Simulation summary

monoclinic Ba₂In₂Bi₂Sb (barium indium bismuth antimonide) in No. 12 was studied in r2SCAN+rVV10, where its resistivity times mean free path along worst axis equals 306 ×10⁻¹⁶ Ω m².
Within DFT (r2SCAN), tetragonal YRuRh₂C (yttrium ruthenium rhodium carbide) in No. 123 is found to have a resistivity times mean free path along worst axis of 14.7 ×10⁻¹⁶ Ω m².
Within DFT (r2SCAN), tetragonal Ba₅Ga₂Bi intermetallic in No. 140 is found to have a resistivity times mean free path along worst axis of 154 ×10⁻¹⁶ Ω m² and a spin polarisation of current of 7 %.
Within DFT (r2SCAN), hexagonal YMg₁₅ intermetallic in No. 187 is found to have a resistivity times mean free path along worst axis of 33.6 ×10⁻¹⁶ Ω m².
monoclinic Ti₅TaN₆ (titanium tantalum nitride) in No. 12 was studied in DFT (r2SCAN), where its resistivity times mean free path along worst axis equals 6.60 ×10⁻¹⁶ Ω m².
Within DFT (r2SCAN), hexagonal CuGa intermetallic in No. 191 is found to have a resistivity times mean free path along worst axis of 11.1 ×10⁻¹⁶ Ω m².
orthorhombic AgZn₅ intermetallic in No. 38 was studied in DFT (r2SCAN), where its resistivity times mean free path along worst axis equals 11.5 ×10⁻¹⁶ Ω m².
monoclinic LaIrAuSn₂ intermetallic in No. 11 was studied in DFT (r2SCAN), where its resistivity times mean free path along worst axis equals 27.5 ×10⁻¹⁶ Ω m².
Pt2ZnAl2 in P-3m1 was studied in DFT (r2SCAN), where its resistivity times mean free path along worst axis equals 15.5 ×10⁻¹⁶ Ω m².
Within DFT (r2SCAN), RuSi in Immm is found to have a resistivity times mean free path along worst axis of 48.7 ×10⁻¹⁶ Ω m².
monoclinic Ta₂PdPt₆ intermetallic in No. 12 was studied in DFT (r2SCAN), where its resistivity times mean free path along worst axis equals 23.9 ×10⁻¹⁶ Ω m².
La2Pd12As7 in P-3 was studied in DFT (r2SCAN), where its resistivity times mean free path along worst axis equals 36.0 ×10⁻¹⁶ Ω m².
orthorhombic ZrTi₂Sb (zirconium titanium antimonide) in No. 63 was studied in DFT (r2SCAN), where its resistivity times mean free path along worst axis equals 47.1 ×10⁻¹⁶ Ω m².
Within DFT (r2SCAN), VNiAl2 in P4/mmm is found to have a resistivity times mean free path along worst axis of 18.9 ×10⁻¹⁶ Ω m².
tetragonal SmRu₄Sn₆ intermetallic in No. 121 was studied in DFT (r2SCAN), where its resistivity times mean free path along worst axis equals 46.3 ×10⁻¹⁶ Ω m².
tetragonal Y₂Pt₃ZnGa₄ intermetallic in No. 115 was studied in DFT (r2SCAN), where its resistivity times mean free path along worst axis equals 33.8 ×10⁻¹⁶ Ω m².
Within DFT (r2SCAN), orthorhombic La₅CoZn₂ intermetallic in No. 55 is found to have a resistivity times mean free path along worst axis of 39.9 ×10⁻¹⁶ Ω m².
rhombohedral SrCa₂Zn₂In₂ intermetallic in No. 166 was studied in DFT (r2SCAN), where its resistivity times mean free path along worst axis equals 51.3 ×10⁻¹⁶ Ω m².
tetragonal MgRuAl intermetallic in No. 107 was studied in DFT (r2SCAN), where its resistivity times mean free path along worst axis equals 15.6 ×10⁻¹⁶ Ω m².
Within DFT (r2SCAN), tetragonal TaNbIr₂ intermetallic in No. 123 is found to have a resistivity times mean free path along worst axis of 6.47 ×10⁻¹⁶ Ω m².
DyPdGa2 in Cmcm was studied in DFT (r2SCAN), where its resistivity times mean free path along worst axis equals 17.0 ×10⁻¹⁶ Ω m².
Ba3Ag4Sn8 in C2/m was studied in DFT (r2SCAN), where its resistivity times mean free path along worst axis equals 54.6 ×10⁻¹⁶ Ω m².
Within DFT (r2SCAN), orthorhombic Pd₁₄ZnAs (palladium zinc arsenide) in No. 38 is found to have a resistivity times mean free path along worst axis of 15.5 ×10⁻¹⁶ Ω m².
Within DFT (r2SCAN), tetragonal NiPt₂Cu intermetallic in No. 123 is found to have a resistivity times mean free path along worst axis of 8.44 ×10⁻¹⁶ Ω m² and a spin polarisation of current of 23 %.
tetragonal LaZr₃ intermetallic in No. 123 was studied in DFT (r2SCAN), where its resistivity times mean free path along worst axis equals 14.9 ×10⁻¹⁶ Ω m².
Within DFT (r2SCAN), orthorhombic MoRuB (molybdenum ruthenium boride) in No. 62 is found to have a resistivity times mean free path along worst axis of 34.4 ×10⁻¹⁶ Ω m².
rhombohedral Y₂AuAl₆Si₄ (yttrium gold aluminum silicide) in No. 166 was studied in DFT (r2SCAN), where its resistivity times mean free path along worst axis equals 211 ×10⁻¹⁶ Ω m².
monoclinic Ba₂SrIn₂Bi₄ intermetallic in No. 12 was studied in r2SCAN+rVV10, where its resistivity times mean free path along worst axis equals 496 ×10⁻¹⁶ Ω m².
tetragonal PtAsBr in No. 131 was studied in r2SCAN+rVV10, where its resistivity times mean free path along worst axis equals 551 ×10⁻¹⁶ Ω m².
tetragonal WRhPdPt intermetallic in No. 99 was studied in DFT (r2SCAN), where its resistivity times mean free path along worst axis equals 15.1 ×10⁻¹⁶ Ω m².
orthorhombic Y₂PdZn₃ intermetallic in No. 25 was studied in DFT (r2SCAN), where its resistivity times mean free path along worst axis equals 15.1 ×10⁻¹⁶ Ω m².
rhombohedral BaLaIr intermetallic in No. 166 was studied in r2SCAN+rVV10, where its resistivity times mean free path along worst axis equals 44.1 ×10⁻¹⁶ Ω m².